{"formula": "otherwise clean Si(001)-(2×1) surface", "case": "reaction SnH2* → Sn* + H2(g) (elimination from an adsorbed fragment; the group's H leaves with one of its own H atoms) bridging neighbouring atoms of two dimers in one row (Si and Si), surface supercell of 2.36 nm²", "xc": "transition-state theory on RPBE//r²SCAN+rVV10", "remark": "not checked against measurements; a state with two lone dangling bonds may have a lower, spin-polarized form", "log10 of the rate constant in s⁻¹ at 400 °C": 3.6, "log10 of the rate constant in s⁻¹ at 600 °C": 6.0, "log10 of the rate constant in s⁻¹ at 800 °C": 7.4, "log10 of the rate constant in s⁻¹ at 1000 °C": 8.5}